Calculated properties

## gas-phase reaction GeH3I → GeH3 + I
PBE0-D3(BJ) results
Ge-I bond length to the leaving ligand in the reactant: 2.515 Å
cumulative Wiberg-Mayer bond order of the leaving ligand to the remaining fragment: 0.99
reciprocal of the compliance constant of the bond that breaks: 171 N/m
net charge on the dissociating ligand in the undissociated reactant from Bader analysis: -0.39 e
electronic bond dissociation energy without fragment relaxation: 312 kJ mol⁻¹